DFT results

## Fm-3m PbSe(100) on P63mc AlN(10-10)
r2SCAN+rVV10 results
interface separation energy: 0.89 J m-2
shortest film–substrate distance: 2.43 Å
interface dipole (ID): -0.20 eV

## film of YSb(100) on LiZnN(100)
r2SCAN+rVV10 results
remark: this method failed a lab check: work of separation
interface separation energy: 1.05 J m-2

## film of ThGe(100) on KSmS₂(101̄4)
r2SCAN+rVV10 results
remark: this method failed a lab check: work of separation
interface separation energy: 1.43 J m-2

## Pnma SrZrO3(010) on P4mm BaTiO3(100)
r2SCAN+rVV10 results
interface separation energy: 3.10 J m-2
shortest film–substrate distance: 1.92 Å
interface dipole (ID): -2.87 eV

## film of Mo(110) on B-terminated Mo₂B(001)
r2SCAN+rVV10 results
work of interfacial separation per unit area: 5.28 J m-2
adhesion work (no more than twice the surface energy of the metal): 5.28 J m-2
contact angle: 55 degrees
equilibrium interfacial distance d_0: 1.51 Å

## CuAu(101) on BaSO4(001) (baryte structure)
r2SCAN+rVV10 results
remark: this method failed a lab check: a work of adhesion's change between two substrates
work of interfacial separation per unit area: 0.48 J m-2
adhesion work (no more than twice the surface energy of the metal): 0.48 J m-2
contact angle: 131 degrees

## film of Ba₃In₂O₆(001) on tetragonal GeO₂(100)
r2SCAN+rVV10 results
interface separation energy: 1.00 J m-2
shortest film–substrate distance: 1.84 Å
interface dipole (ID): -3.96 eV

## P-3m1 Sb2Te(0001) on Fm-3m MgO(100)
r2SCAN+rVV10 results
remark: this method failed a lab check: work of separation
interface separation energy: 0.32 J m-2